Computed values

Ge2NiPd2Pt (P-4m2) by PBEsol => E_form -0.5 eV/atom
F2HLi (R-3m), -1% biaxial strain in the (0001) plane by PBE => out-of-plane strain ε_⊥ for the (0001) orientation 0.279 %